DFT results

Crystal	Symmetry	Method	Result
orthorhombic NiPd4Au	Pmmm, No. 47	DFT-r2SCAN	unsigned quadrupole coupling constant (QCC) of Au 35.7 MHz; highest-frequency Au NQR line 19.0 MHz
CoIr	Pmmn	DFT-r2SCAN	unsigned quadrupole coupling constant (QCC) of Ir 113 MHz; highest-frequency Ir NQR line 64.9 MHz
BaSr2Zn2Ge2	R-3m	r2SCAN+rVV10	unsigned quadrupole coupling constant (QCC) of Sr 7.16 MHz; highest-frequency Sr NQR line 1.19 MHz; electric field gradient Vzz at Zn 9.40 ×10²¹ V/m²; zinc electric field gradient (EFG) asymmetry parameter 0.00; unsigned quadrupole coupling constant (QCC) of Zn 27.7 MHz; highest-frequency Zn NQR line 8.32 MHz
Co4Ir	I4/m	DFT-r2SCAN	unsigned quadrupole coupling constant (QCC) of Ir 28.0 MHz; highest-frequency Ir NQR line 14.0 MHz
hexagonal LaIrPt	P-6m2, No. 187	DFT-r2SCAN	unsigned quadrupole coupling constant (QCC) of Ir 175 MHz; highest-frequency Ir NQR line 87.3 MHz; electric field gradient Vzz at Pt 11.0 ×10²¹ V/m²; platinum electric field gradient (EFG) asymmetry parameter 0.00
Sr2Rh3AuSn4	P-4m2	DFT-r2SCAN	unsigned quadrupole coupling constant (QCC) of Au 173 MHz; highest-frequency Au NQR line 86.5 MHz
CrMnRuSi	I-4m2	DFT-r2SCAN	unsigned quadrupole coupling constant (QCC) of Mn 19.9 MHz; highest-frequency Mn NQR line 5.98 MHz; electric field gradient Vzz at Ru -2.45 ×10²¹ V/m²; ruthenium electric field gradient (EFG) asymmetry parameter 0.00; unsigned quadrupole coupling constant (QCC) of Ru 27.2 MHz; highest-frequency Ru NQR line 8.16 MHz
rhombohedral K2CaHgCl6	R3, No. 146	r2SCAN+rVV10	unsigned quadrupole coupling constant (QCC) of Hg 29.3 MHz; highest-frequency Hg NQR line 14.7 MHz